Simulation summary

When dissociative ionization of gaseous Ni(CO)(PH₃) to Ni(CO)⁺ + PH₃ + 2e⁻ by electron impact is calculated with CCSD(T)//ωB97X-D3(BJ) (remark: not checked against measurements; some of this molecule's thresholds have a large triples correction), the thermochemical threshold at 0 K is 9.35 eV.